Compound & Symmetry & Theory & Ionisation energy [eV] \\
\hline
(010) P$_{3}$SbSn$_{2}$Zn$_{2}$ surface & P222$_{1}$ & r2SCAN & 5.02 \\